At the CCSD(T)//PBE0-D3(BJ) level, the gas-phase reaction MoCl5(hmds) → MoCl5 + hmds (hmds: bis(trimethylsilyl)amido) (remark: not checked against measurements) shows a bond dissociation enthalpy at 298 K of 170.3 kJ/mol.
At the PBEsol level, the (11 1̄ 1)-oriented surface of cubic Cu (copper) in Fm3̄m (off-cut from (100), not reconstructed) (remark: not checked against measurements) shows a work function of 4.60 eV.
According to transition-state theory on rev-vdW-DF2//r2SCAN+rVV10, pivalic acid adsorbed on bare TiN(100) (1.16 nm² cell, gas at 10 Pa) (remark: not checked against measurements) has a log10 of the equilibrium fractional coverage by the intact molecule, ignoring reactions (250 °C) of -2.8.
At the rev-vdW-DF2//PBE0-D3(BJ) level, the gas-phase reaction Al(CH3CH(CH2)CH3)2(CH3) → AlH(CH3CH(CH2)CH3)(CH3) + CH3C(CH2)CH3 (remark: the same calculation in ωB97M-V missed its lab check on main-group barriers; the saddle lies below the separated products) shows an activation enthalpy at 298 K (one step) of 81.9 kJ/mol.
At the transition-state theory on HSE06-D3(BJ)//r2SCAN+rVV10 level, MoO2Cl2 adsorbed on a full inhibitor layer of trimethoxy(propyl)silane (bound by Si(nPr)(OMe)3 + H* → SiC5H13O2* + CH4O; 1.6 per nm²) on OH-terminated amorphous Ta₂O₅ (4.7 OH nm⁻²) (1.27 nm² surface unit cell, gas-phase pressure of 10 Pa) (remark: not checked against measurements; one patch of a glass that a learned potential made; the slab has a lower form; with estimated vibrations) shows a log10 of the equilibrium fractional coverage by the intact molecule, ignoring reactions (400 °C) of -5.9.
At the PBE0-D3(BJ)//ωB97X-D3(BJ) level, dissociative ionization of gaseous SiOCl into SiO + Cl⁺ + 2 e⁻ by electron impact (remark: not checked against measurements) shows a thermochemical threshold energy at 0 K of 15.05 eV.
At the r2SCAN on r2SCAN+rVV10 geometries level, the reaction Si-H + H2O → Si-OH + H2 of one molecule with one Si-H bond in hydrogenated amorphous silicon carbonitride (a-SiCN:H, 39 at.% H, Si₃₆N₂₂C₂₈H₅₄ cell) (at one 1.48 Å bond picked for a low product, with the attacked Si bonded to 2 H, 1 N and 1 C, and the leaving H to 1 Si) (remark: not checked against measurements; the glass is a bond-switching model) shows an energy of the molecule beside the bond before it reacts (relative to the free gas and the empty glass) of -0.25 eV.
According to r2SCAN-D4//ωB97X-D3(BJ), the gas-phase dissociative electron attachment e⁻ + SnCl2(C2H4) → SnCl2⁻ + C2H4 (remark: not checked against measurements) has a thermochemical threshold energy at 0 K of -1.29 eV.
At the r2SCAN + T-matrix and Boltzmann transport level, Ge on P's site in zinc-blende AlP in F-43m (charge -1, no free-carrier scattering, 1e20 defects/cm³, 300 K, relaxation-time approximation) (remark: this method missed its lab check on dopants that give free carriers; the defect's scattering is probably a little low) shows a phonon frequency (below which 50% of the heat is carried) of 2.5 THz and a phonon mean free path (below which 50% of the heat is carried) of 140 nm.
According to B3LYP-D4/C-PCM, the third intermediate in the aqueous cleavage of the Si-N bond of Si(SiH3)(NH2)2-NHSiH3 (a cluster model of silicon-rich nitride) by HF (3 further explicit waters, etchant at 1 mol/L, associative path; at this point: adduct) has a Si-N distance (bond to the leaving group) of 1.816 Å.
According to ωB97X-D3(BJ), the reactant complex for gas-phase abstraction from AlH(CH₃)₂ by atomic hydrogen to give AlH(CH₂)(CH₃) and H₂ (S = 1/2) has an entropy at 298 K and 1 bar relative to the separated reactants of -108.7 J/(mol K), a Al-H distance (additional bond between the two reactants) of 1.71 Å, a Al-H Mayer bond order (additional bond between the two reactants) of 0.62, a H-H distance (additional bond between the two reactants) of 1.32 Å, a H-H Mayer bond order (additional bond between the two reactants) of 0.21 and a total Hirshfeld charge on the first reactant's atoms of 0.04 e.
At the HSE06-D3(BJ)//r2SCAN+rVV10 with a ωB97M-V cluster correction level, the etch step (*Si)2(*SiI)SiI + I2(g) → (*Si)(*SiI)SiI2 + *SiI (I2 breaking the Si-Si back bond) on Si(100)-(2×1):I with one I per dimer atom (periodic slab with a lateral area of 1.18 nm²) (remark: r2SCAN+rVV10 missed its lab check on barriers; a higher saddle may lie on the way; a lower path may exist; includes the strain of a crowded layer) shows a reverse barrier (from an intermediate) of 0.72 eV.
According to r2SCAN+rVV10, a 5-atom Al cluster on the bare InP(110) surface (adsorption only, no surface reaction) (remark: this method missed its lab check; may include a change of the surface itself; rests on an intact structure that is metastable against reacting with the surface; the flat form isn't level) has an energy of the heaped or upright form less the flat-lying form of 0.42 eV.
According to PBEsol on r2SCAN geometries, Cu_i in amorphous GeSe (q = 0, average of the lowest-energy sites of the cells) (remark: not checked against measurements; a learned potential made the glass; charge or spin leaves the guest in some cells; an electronic state is unsure) has a solution energy (against bulk Cu) of 0.11 eV and a solution energy (against a free Cu atom) of -3.96 eV.
At the TASK on r2SCAN geometries level, Si₃Ge (space group P-4m2) in which Ga replaces 6.25% of the Ge atoms (7.5×10²⁰ cm⁻³) (ordered alloy, neutral dopants in a periodic supercell, undoped r2SCAN lattice parameters, without SOC) (remark: the same calculation in HSE06 missed its lab check) shows an optical effective mass (undoped host with as many holes in rigid bands) of 0.315 m_e and a unscreened plasma energy (undoped host with as many holes in rigid bands) of 1.82 eV.
According to r2SCAN on r2SCAN+rVV10 geometries, a free-standing (100) film of 6 cation layers cut from non-polar orthorhombic (Pbcn) Hf0.5Zr0.5O2 (indexed on a 4.9 × 5.7 × 5.2 Å cell, Hf and Zr in alternate planes, bare) (remark: not checked against measurements) has a surface energy (mean of both faces) of 2.04 J/m2, an energy relative to the bulk monoclinic (P21/c) phase of 735.3 meV per cation, an energy of the crystal that it was cut from relative to the bulk monoclinic (P21/c) phase of 107.4 meV per cation and a magnitude of the difference between its faces' vacuum levels of 0.00 eV.